Calculated properties

Q: What does ωB97M-V//r2SCAN+rVV10 give for the reaction O-Mn(C5H5)* + N2H4 → O-Mn(NHNH2)* + CpH (co-reactant's ligand exchange; following O-H* + MnCp2 → O-Mn(C5H5)* + CpH; the grafted Mn is bonded to one O and one OH of the surface) on SiO₂(101) surface (α-cristobalite) bearing 4.9 OH/nm² as single silanols (surface supercell of 1.63 nm²) (remark: not checked against measurements; the reference surface isn't in its lowest form)?
A: The ΔE_ads before reaction (negative if bound) is -1.07 eV and the ΔE_rxn from the separated reactants to the separated products, at the most favourable site found is 1.07 eV.

Task: estimate the HSE06-D3(BJ)//r2SCAN+rVV10 result for the reaction O-H* + TiBr4 → O-TiBr3* + HBr (first ligand exchange) on hydroxylated α-Al₂O₃(0001) surface with 15.3 nm⁻² of bridging OH (simulation cell of area 1.37 nm²) (remark: not checked against measurements).
Answer: pre-reaction adsorption energy (negative = energetically favorable) -1.94 eV, reaction energy with reactants and products at infinite separation -1.08 eV, energy of the separated products relative to the separated reactants for the best site identified -1.72 eV, reaction energy from isolated reactants to adsorbed products (before desorption) -1.62 eV and desorption energy of the gas-phase product 0.53 eV

Q: What does HSE06-D3(BJ)//r2SCAN+rVV10 give for the reaction O-H* + AlMe2(OiPr) → O-AlMe(OiPr)* + CH4 (first ligand exchange) on hydroxylated wurtzite ZnO(10-10), with 3.0 terminal OH, 3.0 bridging OH and 3.0 H2O per nm² (1.34 nm² cell) (remark: not checked against measurements)?
A: The ΔE_ads before reaction (negative if bound) is -2.17 eV, the energy of the separated products relative to the separated reactants is -1.82 eV, the ΔE_rxn from the separated reactants to the separated products, at the most favourable site found is -3.43 eV, the reaction energy from separated reactants to adsorbed products, before desorption is -2.08 eV and the desorption energy of the gaseous product is 0.26 eV.

Task: estimate the rev-vdW-DF2//r2SCAN+rVV10 result for the reaction NH2* + MeOH → OMe* + NH3 (surface group's replacement) on amorphous Si2N2O with 1.7 NH2, 3.4 OH and 3.4 NH per nm² (simulation cell of area 1.18 nm²) (remark: not checked against measurements; a more strongly bound state lies off this path; one patch of a glass that a learned potential made; the gas binds more strongly elsewhere, from where a barrier would be higher).
Answer: pre-reaction adsorption energy (negative = energetically favorable) -0.76 eV